DFT results

According to GGA-PBEsol, half-Heusler MgNiSb in F-43m has a formation energy from the elements of -0.42 eV atom⁻¹.
According to HSE06 hybrid DFT, Ta3Cu2Al3 in P3m1 has a density of states N(E) averaged over approximately EF ± 0.2 eV of 0.318 states/eV per atom.